Calculations on a surface Zr atom (bonded to 6 O, and to O of the adsorbate; 1.8 Å below the adsorbate-free surface's top heavy atom) beside reacted MeSO3H (split into CH3O3S (on Zr) and H (on O)) on hydroxylated m-ZrO₂(1̄11) at a bridging OH coverage of 4.5 nm⁻² (coverage 0.75 per nm²) with r2SCAN on r2SCAN+rVV10 geometries (remark: other products may be lower) yield a ground-state QTAIM charge of Zr of 2.65 e and a Bader charge on core-ionised Zr, counting the hole's positive charge of 2.70 e.